{"formula": "tetragonal AlGa₂PAs₂", "sg": "I4̄m2", "xc": "PBEsol", "lowest zone-centre optic mode frequency (negative when imaginary) [cm^-1]": 79.24}
{"formula": "hexagonal BaCdCO₃F₂", "sg": "P6₃/m", "case": "lattice fixed to that of BaZnCO₃F₂", "xc": "PBEsol", "lowest zone-centre optic mode frequency (negative when imaginary) [cm^-1]": 68.23, "average high-frequency dielectric constant": 3.195, "long-wavelength index of refraction (isotropic average)": 1.787, "refractive index difference n_e − n_o": -0.119}
{"formula": "orthorhombic Ba₂MgP₂", "sg": "Cmc2₁", "xc": "r²SCAN+D4", "calculated band gap [eV]": 1.2}
{"formula": "tetragonal Sr₃CaMg₂", "sg": "P4/mmm", "xc": "HISS+SOC", "D(E) averaged from about 0.2 eV below to about 0.2 eV above E_F [states/eV per atom]": 0.854}
{"formula": "Mg2Y", "sg": "I4/mmm", "xc": "MACE-MPA-0 (machine-learned potential)", "lowest zone-centre optic mode frequency (negative when imaginary) [cm^-1]": 128.7}
{"formula": "monoclinic Be₂ZnCdSe₄", "sg": "Pm", "xc": "r²SCAN+D3(BJ)-ATM", "remark": "without LO-TO splitting", "highest phonon wavenumber at q = 0 (without LO–TO splitting) [cm^-1]": 533}
{"formula": "RhAg2CuAl4", "sg": "P3m1", "xc": "SevenNet-0 (machine-learned potential)", "remark": "without LO-TO splitting", "highest phonon wavenumber at q = 0 (without LO–TO splitting) [cm^-1]": 329}
{"formula": "orthorhombic Ta₂ZnAl", "sg": "Amm2", "case": "+3% biaxial strain parallel to (001)", "xc": "PET-MAD-S 1.6 (machine-learned potential)", "lowest zone-centre optic mode frequency (negative when imaginary) [cm^-1]": 75.55}